Relaxed structures from a DFT study of the aqueous cleavage of the Sn-O bond of Sn(OH)2F-OSn(OH)3 (a cluster model of SnO2) by HF2⁻; 3 further explicit waters

They can include metastable forms and fragments. Learned potentials proposed many of the starting structures.

The reactants' complex (3 F, 12 H, 9 O and 2 Sn atoms, charge -1, singlet), relaxed in B3LYP-D4 in a continuum of water:
26
pbc="F F F"
O 3.154 -1.446 -0.92
Sn 1.618 -0.322 -0.22
O 1.724 -1.294 1.546
O 2.462 1.422 -0.664
O -0.041 0.728 0.684
Sn -1.259 2.199 -0.24
O 0.424 3.279 -0.334
O -1.636 0.831 -1.66
F -2.327 3.623 -1.185
F -1.759 -0.833 2.13
F -0.687 -3.161 -0.992
O -2.48 2.333 1.326
O -0.483 -2.777 1.665
O 0.276 -1.075 -1.572
H 3.439 -1.144 -1.797
H 2.537 -1.826 1.579
H 1.825 2.168 -0.558
H 0.324 4.055 -0.908
H 0.418 -2.341 1.674
H -2.053 1.21 -2.451
H -0.6 0.134 1.239
H -2.294 1.643 1.984
H -1.239 -1.742 1.928
H -0.624 -3.019 0.718
H -0.471 -0.43 -1.703
H -0.249 -2.216 -1.27

The products' complex (3 F, 12 H, 9 O and 2 Sn atoms, charge -1, singlet), relaxed in B3LYP-D4 in a continuum of water:
26
pbc="F F F"
O 0.347 -1.724 -0.682
Sn -0.358 -1.861 1.177
O -1.935 -2.985 1.673
O 0.298 -0.513 2.529
O -1.813 -0.284 0.627
Sn 0.131 1.641 -2.178
O -1.02 1.842 -0.492
O -0.833 -0.123 -2.515
F 1.332 1.372 -3.768
F 1.186 3.282 -1.694
F -1.112 2.751 -3.302
O 1.804 1.461 1.454
O 1.663 0.582 -1.016
O 1.001 -3.305 1.598
H -0.258 -1.271 -1.327
H -2.776 -2.531 1.499
H 0.915 -0.943 3.145
H -0.613 2.443 0.151
H -0.646 -0.458 -3.406
H 1.218 0.784 1.886
H -1.456 0.587 0.186
H 1.335 2.305 1.551
H 1.346 -0.354 -0.86
H 1.76 0.972 -0.088
H -2.39 -0.011 1.359
H 0.873 -3.659 2.493

An intermediate (3 F, 12 H, 9 O and 2 Sn atoms, charge -1, singlet), relaxed in B3LYP-D4 in a continuum of water:
26
pbc="F F F"
O 2.557 3.299 1.633
Sn 0.934 2.315 0.897
O 0.357 1.807 2.729
O 0.203 3.832 -0.193
O -0.83 1.291 0.129
Sn -1.469 -0.701 0.359
O -1.662 -0.81 -1.705
O -1.2 -0.432 2.347
F -3.39 -0.125 0.457
F -1.921 -2.648 0.533
F -1.2 -2.782 -2.922
O 0.578 -1.317 0.13
O 1.103 -3.201 -1.62
O 1.945 0.88 -0.125
H 2.999 3.814 0.939
H -0.235 1.015 2.679
H 0.785 4.606 -0.112
H -2.513 -0.448 -2
H 0.787 -2.04 -0.543
H -0.797 -1.214 2.757
H -1.094 1.654 -0.732
H 1.205 -0.537 -0.016
H 1.115 -4.073 -1.194
H 0.282 -3.188 -2.164
H 2.89 0.888 0.096
H -1.431 -1.889 -2.36

An intermediate (3 F, 12 H, 9 O and 2 Sn atoms, charge -1, singlet), relaxed in B3LYP-D4 in a continuum of water:
26
pbc="F F F"
O 1.787 2.374 -0.359
Sn 1.282 0.611 -1.149
O 2.995 0.398 -2.219
O 1.562 -1.003 0.067
O -0.639 0.726 -0.188
Sn -2.201 -0.673 -0.088
O -2.27 -0.859 -2.081
O -0.687 -2.279 0.047
F -3.572 0.775 0.085
F -3.582 -2.103 0.147
F -1.962 -0.658 1.917
O 0.108 2.182 1.981
O 0.16 0.343 -2.792
O 0.677 -0.405 2.683
H 1.264 2.56 0.446
H 3.77 0.646 -1.69
H 2.388 -1.475 -0.125
H 0.254 -1.896 0.058
H -0.727 -2.895 -0.704
H 0.379 1.338 2.42
H 0.709 0.102 -3.556
H -0.514 2.617 2.583
H 1.106 -0.636 1.83
H -0.564 1.283 0.629
H -1.453 -0.463 -2.462
H -0.268 -0.607 2.519

An intermediate (3 F, 12 H, 9 O and 2 Sn atoms, charge -1, singlet), relaxed in B3LYP-D4 in a continuum of water:
26
pbc="F F F"
O -2.251 1.72 -0.663
Sn -0.372 1.675 0.161
O 0.05 3.628 0.182
O -1.099 0.879 1.858
O 0.496 0.633 -1.261
Sn 1.364 -1.181 -1.232
O 2.162 -0.885 0.661
O -0.414 -2.059 -0.316
F 0.501 -1.639 -2.989
F 3.02 -0.536 -2.178
F 2.119 -3.048 -1.202
O 0.031 -1.58 2.267
O -2.707 -0.942 -1.001
O 1.54 1.519 1.342
H -2.249 2.156 -1.53
H -0.673 4.135 -0.221
H -2.063 0.777 1.789
H 3.055 -1.249 0.755
H -0.368 -1.983 0.684
H -0.409 -0.695 2.239
H -1.281 -1.624 -0.598
H 0.937 -1.386 1.933
H -2.917 -1.124 -1.93
H -2.606 0.046 -0.943
H 2.206 2.165 1.053
H 1.928 0.598 1.139

An intermediate (3 F, 12 H, 9 O and 2 Sn atoms, charge -1, singlet), relaxed in B3LYP-D4 in a continuum of water:
26
pbc="F F F"
O -1.553 -2.776 -0.773
Sn -0.949 -0.885 -1.147
O -2.338 -0.7 -2.602
O -2.413 -0.048 0.26
O 0.24 -0.854 0.621
Sn 0.742 0.599 2.095
O -1.279 0.754 2.398
O 0.664 2.109 0.696
F 1.268 1.872 3.555
F 2.682 0.272 1.602
F 0.883 -0.924 3.393
O 0.724 -1.234 -2.259
O -0.434 1.232 -1.395
O 3.042 -0.185 -1.15
H -1.098 -3.139 0.002
H -2.222 0.128 -3.092
H -2.023 0.326 1.14
H -2.967 0.648 -0.131
H 1.547 2.46 0.497
H 2.207 -0.576 -1.501
H 0.047 1.642 -0.564
H 0.79 -2.173 -2.494
H -1.536 1.653 2.657
H 2.884 -0.047 -0.196
H 0.936 -1.527 0.542
H 0.155 1.374 -2.155

An intermediate (3 F, 12 H, 9 O and 2 Sn atoms, charge -1, singlet), relaxed in B3LYP-D4 in a continuum of water:
26
pbc="F F F"
O 2.725 0.341 -1.14
Sn 0.964 0.92 -1.882
O -0.208 -0.458 -2.685
O 1.738 1.784 -3.529
O 0.34 -0.214 0.229
Sn -1.814 -0.384 0.978
O -1.127 0.173 2.8
O -2.219 -0.923 -0.926
F -1.412 -2.333 1.392
F -3.723 -0.507 1.57
F -1.939 1.591 0.539
O 1.387 0.984 2.279
O 0.112 2.493 -1.019
O 0.975 -2.732 0.173
H 3.44 0.638 -1.727
H -0.949 -0.671 -2.058
H 1.042 2.15 -4.099
H -1.115 -0.588 3.403
H -2.991 -0.439 -1.262
H 0.494 0.82 2.68
H -0.623 2.215 -0.428
H 1.44 1.943 2.144
H 0.16 -2.915 0.688
H 0.717 -1.157 0.171
H 0.875 0.257 0.957
H 1.71 -2.986 0.753

An intermediate (3 F, 12 H, 9 O and 2 Sn atoms, charge -1, singlet), relaxed in B3LYP-D4 in a continuum of water:
26
pbc="F F F"
O -1.833 -1.984 -0.341
Sn -0.861 -0.665 -1.51
O -2.081 -0.64 -3.112
O 0.441 0.791 -1.906
O 0.457 -0.597 0.805
Sn 0.711 1.255 2.041
O -1.305 1.507 1.841
O 0.96 2.293 0.319
F 2.659 0.771 2.102
F 0.418 0.034 3.608
F 0.995 2.817 3.267
O -2.153 0.847 -0.474
O 0.517 -2.088 -2.048
O 2.427 -1.863 -0.211
H -2.641 -1.588 0.022
H -1.741 -0.048 -3.802
H 0.614 1.349 -1.106
H -1.796 1.05 2.542
H 1.875 2.6 0.233
H -2.221 1.675 -0.978
H 0.131 -2.978 -2.018
H -1.834 1.111 0.468
H 3.144 -1.289 -0.522
H 1.332 -1.057 0.512
H -0.059 -1.277 1.276
H 1.844 -2.026 -1.008

An intermediate (3 F, 12 H, 9 O and 2 Sn atoms, charge -1, singlet), relaxed in B3LYP-D4 in a continuum of water:
26
pbc="F F F"
O -0.832 2.103 -2.085
Sn -0.279 0.214 -1.635
O 0.078 -0.114 -3.598
O 1.791 0.841 -1.256
O -0.663 0.607 0.43
Sn 0.4 0.306 2.218
O -1.197 -0.546 3.107
O 0.964 -1.67 1.415
F -0.158 2.087 2.957
F 1.618 -0.092 3.778
F -3.236 0.281 0.369
O 1.994 1.144 1.239
O 0.276 -1.671 -1.024
O -2.346 -0.433 -1.716
H -1.028 2.595 -1.273
H 0.417 -1.009 -3.752
H -1.254 -1.484 2.869
H 1.961 0.986 -0.241
H 1.908 -1.88 1.506
H -1.651 0.542 0.578
H 2.017 1.675 -1.701
H 2.837 0.871 1.634
H 0.735 -1.734 0.407
H 0.921 -2.074 -1.627
H -2.429 -1.396 -1.811
H -2.844 -0.149 -0.785

The products' complex (3 F, 12 H, 9 O and 2 Sn atoms, charge -1, singlet), relaxed in B3LYP-D4 in a continuum of water:
26
pbc="F F F"
O -0.549 -1.468 -0.916
Sn -0.138 -1.735 1.203
O 0.412 -1.62 3.148
O 1.629 -0.553 0.798
O -1.109 0.195 1.423
Sn 0.288 2.288 -1.571
O 0.468 0.356 -2.283
O -1.398 1.758 -0.497
F 0.151 4.186 -0.889
F 1.894 2.833 -2.671
F -0.894 2.794 -3.131
O -1.936 -2.654 1.373
O 1.502 1.819 0.036
O 0.935 -3.394 0.771
H -0.095 -0.692 -1.467
H -0.266 -2.031 3.708
H 1.543 0.452 0.483
H 1.369 0.145 -2.572
H -2.133 1.482 -1.067
H -1.498 -1.451 -1.124
H -1.222 0.837 0.589
H -2.614 -2.023 1.662
H 1.404 2.439 0.776
H 2.255 -0.99 0.198
H -0.738 0.727 2.147
H 0.74 -3.7 -0.128

The reactants' complex (3 F, 12 H, 9 O and 2 Sn atoms, charge -1, singlet), relaxed in B3LYP-D4 in a continuum of water:
26
pbc="F F F"
O 0.821 -1.859 2.477
Sn 0.652 -0.065 1.548
O -1.307 -0.805 0.956
O 2.508 0.693 1.864
O 0.156 1.57 0.258
Sn -0.72 1.759 -1.654
O -0.447 3.719 -1.496
O -2.302 0.834 -0.838
F -1.595 1.873 -3.468
F -1.412 -3.26 0.164
F 0.688 -3.436 -0.711
O 0.755 0.571 -2.315
O -0.212 1.012 3.033
O 1.415 -0.986 -0.294
H 1.716 -1.963 2.837
H -1.353 -1.759 0.653
H 3.131 0.357 1.202
H -0.761 4.174 -2.295
H -0.366 -3.386 -0.282
H -2.933 0.521 -1.507
H 0.624 2.375 0.538
H 0.586 0.226 -3.207
H -1.778 -0.249 0.264
H -0.221 0.496 3.854
H 1.205 -0.474 -1.131
H 1.152 -1.938 -0.452

An intermediate (3 F, 12 H, 9 O and 2 Sn atoms, charge -1, singlet), relaxed in B3LYP-D4 in a continuum of water:
26
pbc="F F F"
O -2.268 0.613 -0.442
Sn -1.072 -0.54 0.8
O -1.49 0.422 2.542
O -2.443 -1.999 1.115
O 0.599 0.497 0.376
Sn 1.287 1.312 -1.328
O 1.026 -0.457 -2.351
O -0.736 1.905 -1.959
F 1.436 3.122 -0.454
F 1.873 2.203 -3.04
F 3.208 0.911 -0.886
O -0.522 -1.868 -0.902
O 0.361 -1.926 1.897
O 2.305 -0.164 2.267
H -0.906 2.859 -1.879
H -0.879 1.164 2.667
H -3.054 -1.727 1.818
H 0.785 -0.318 -3.28
H -2.937 0.081 -0.901
H -1.285 -2.221 -1.389
H -0.025 -2.314 2.7
H 0.068 -1.361 -1.575
H 3.16 -0.417 1.888
H 1.779 0.222 1.505
H -1.444 1.412 -1.374
H 1.174 -1.413 2.182
